DFT results

a-HfO₂ with an OH site density of 6.7 sites/nm², reaction O-[C4H12NSi]* + HfCp2Cl2 → O-Hf(C5H5)2Cl* + [C4H12NSi]Cl (HfCp2Cl2 = dichlorobis(cyclopentadienyl)hafnium) at a full inhibitor layer of bis(dimethylamino)dimethylsilane (bound by SiMe2(NMe2)2 + H* → SiC4H12N* + C2H7N; 1.7 per nm²), less one molecule per cell,, 1.19 nm² periodic slab model | HSE06-D3(BJ)//r2SCAN+rVV10 (remark: not checked against measurements; an unconfirmed saddle; one patch of a glass that a learned potential made) | ETS relative to the separated reactants 1.20 eV | barrier height measured from the adsorbed state 2.81 eV
non-crystalline InGaZnO₄, O atom (bonded to 1 In, 1 Ga and 1 Zn at 1.82 to 2.11 Å), defect-free, melt-quenched sample 4 | r2SCAN with semicore states (remark: such values missed their lab check; a learned potential made the glass) | ¹⁷O quadrupolar coupling constant C_Q 5.63 MHz
the reaction CH3I* → CH3* + I* on Rh(111) | optB88-vdW//rev-vdW-DF2 (remark: not checked against measurements) | reaction energy for separately adsorbed reactants and products -1.28 eV
polar orthorhombic (Pca21) Hf0.5Zr0.5O2 with Ca on 3.12% of the cation sites and compensating vacancies on 1.56% of the O sites, (111) film at +1% biaxial strain, one quasi-random Zr16Hf15CaO63 cell | r2SCAN+rVV10 | effective coordination of O atoms 3.4 | mean O bond length 2.143 Å